DFT results

C on O's site next to Ti on Hf's site in HfO2 (Pca21) (charge +1, spin 1/2, on the O site with 3 Hf at a mean 2.10 Å, about C1 symmetry, nucleus: O with 2 Hf at 2.03 to 2.08 Å and 1 Ti at 2.17 Å, 2.78 Å from the atom with the most spin) was studied in HSE06 (remark: this charge is never the stable one; the electron may be partly the host's own), where its ¹⁷O hyperfine coupling (A_xx + A_yy + A_zz)/3 equals -7.46 MHz, its ¹⁷O anisotropic hfi parameter (A∥ − a)/2 equals -3.39 MHz, its ¹⁷O nuclear quadrupole coupling e²Qq/h equals -1.80 MHz, its electric field gradient asymmetry parameter equals 0.86, its net spin within the atom's Voronoi cell equals 0.023 electrons and its s-orbital spin population in the atom's PAW sphere equals 0.001 electrons.
the reaction AlH2(acac)* → AlH(acac)* + H* on Al/Ru-terminated RuAl(110) (acac: acetylacetonate) was studied in rev-vdW-DF2, where its Al-H bond length in the transition state (breaking bond) equals 2.46 Å, its rigid-slab imaginary frequency at the first-order saddle point, given as a positive number equals 399 cm-1, its q_Bader(ads) at the TS equals 0.62 e and its ZPE difference between transition state and initial state equals -0.05 eV.
Within r2SCAN+rVV10//rev-vdW-DF2, the elementary step SiBr2CH3* → CH3* + SiBr2* over Mo/Si-terminated MoSi2(110) (tetragonal phase) (remark: not checked against measurements) is found to have a ΔE_rxn (species adsorbed separately) of 0.61 eV.
Be on Al's site next to interstitial H in zinc-blende AlAs (F-43m) (charge 0, atom: As with 1 H at 1.53 Å and 3 Al at 2.47 Å, 1.5 Å from the defect) was studied in r2SCAN ΔSCF (remark: such values missed their lab check; one k-point can split like atoms by about 0.3 eV), where its As 3d XPS chemical shift relative to the defect-free host equals 0.72 eV, its As 3d initial-state CLS vs. defect-free bulk equals 0.64 eV and its final-state term of the As 3d CLS (referenced to the defect-free bulk) equals 0.08 eV.